V2Te2O7F2 [P-1], (010) surface, ending in O over F by r2SCAN+U+rVV10 -> local moment on the vanadium atoms nearest the surface 0.71 μ_B
monoclinic Au2P3(110) slab [C2/m], outermost layer half a plane of Au, subsurface Au and P by r²SCAN -> average surface stress (f_xx + f_yy)/2 (positive in tension) 0.4 N/m
In2VF6 [P21/c] by r²SCAN -> magnetic moment 0.00 μ_B/atom
Sr3Ag2Al7 [R-3m], (0001) surface, ending in half a plane of Al over Sr by r²SCAN -> outward displacement of the outermost Al atoms relative to the slab centre -0.34 Å
diamond cubic Si [Fd-3m], Au on Si's site next to interstitial Mn by HSE06 -> binding energy E_b ((Au_Si-Mn_i)^1+ formed from Au_Si^0 + Mn_i^1+, positive if bound) 1.42 eV, binding energy E_b ((Au_Si-Mn_i)^0 formed from Au_Si^1- + Mn_i^1+, positive if bound) 1.64 eV, binding energy E_b ((Au_Si-Mn_i)^1- formed from Au_Si^1- + Mn_i^0, positive if bound) 1.79 eV
Y2O2(O2) [C2/m], (11-1) surface, ending in O over O and Y, from the bulk band edges by r²SCAN -> ionisation energy 5.84 eV
SiB3 [Imma], As on Si's site, site 8i at 0.23 0.25 0.56, in the growth that favours it most by r2SCAN with HSE06 band edges -> defect formation energy E^f for a mid-gap Fermi level 0.74 eV
orthorhombic RuCl2F [Immm] by r2SCAN+rVV10 -> net magnetisation M of the isolated layer 1 μB per formula unit, vertical distance between the top and bottom atoms of a layer 3.18 Å, interlayer spacing in the crystal 5.47 Å, shortest interlayer contact distance d_min 3.52 Å
orthorhombic Al2Sr2O5 [Ima2], O-site Cl, Wyckoff site 8c, atomic coordinates 0.14, 0.05, 0.49 by HSE06 -> E(1+/0) - E_VBM 4.08 eV, E_CBM - E(1+/0) 0.49 eV, E(0/1-) - E_VBM 4.13 eV, E_CBM - E(0/1-) 0.44 eV
LaAlO3, Ag migration by the interstitial mechanism, rhombohedral, charge +2, unpaired electrons: 1 by CCSD(T) embedded in RPA+ (remark: The program warned of lost_moment; this method missed its lab check) -> migration energy barrier for 3D percolation 1.93 eV
Cu2Zn0.5Fe0.5GeSe4 [I-42m], random alloy by r²SCAN -> ΔE_f -0.38 eV atom⁻¹
tetragonal GaAgSiSe4 [I-4], Se vacancy, Δμ at the growth limit of lowest defect ΔH_f by r2SCAN+rVV10 with HSE06 band edges -> defect formation energy E^f for a mid-gap Fermi level 1.49 eV